Simulation summary

When Fe2Pt3Zn (P4/mmm, #123) is calculated with DFT (r2SCAN), the theoretical energy gap including spin-orbit interaction is 0.00 eV. When CaZrNbIr2 (I-4m2, #119) is calculated with DFT (r2SCAN), the theoretical energy gap including spin-orbit interaction is 0.00 eV. We ran hybrid DFT (HSE06) on AuGe2Te2 (C2/c, #15) and found that its theoretical energy gap including spin-orbit interaction is 0.00 eV. We ran DFT (r2SCAN) on CaPt2Zn9 (I4_1/amd, #141) and found that its theoretical energy gap including spin-orbit interaction is 0.00 eV. We ran r2SCAN+rVV10 on CuInZrTe3 (Pnma, #62) and found that its theoretical energy gap including spin-orbit interaction is 0.00 eV. When YbRuRhGe2 (I-4m2, #119) is calculated with DFT (r2SCAN), the theoretical energy gap including spin-orbit interaction is 0.00 eV. When Pm6BiO12 (R-3) is calculated with DFT (r2SCAN) (remark: 4f levels left out), the theoretical energy gap including spin-orbit interaction is 0.00 eV. We ran r2SCAN+rVV10 on Mg2SnBi (Cmcm, #63) and found that its theoretical energy gap including spin-orbit interaction is 0.00 eV. When ScRuPtAl (Pmmm, #47) is calculated with DFT (r2SCAN), the theoretical energy gap including spin-orbit interaction is 0.00 eV. When LaAu3Ga3 (Pmmn, #59) is calculated with DFT (r2SCAN), the theoretical energy gap including spin-orbit interaction is 0.00 eV. When ScTe2 (C2/m, #12) is calculated with hybrid DFT (HSE06), the theoretical energy gap including spin-orbit interaction is 0.00 eV. When BaIn2Sn3 (C2/m, #12) is calculated with DFT (r2SCAN), the theoretical energy gap including spin-orbit interaction is 0.00 eV.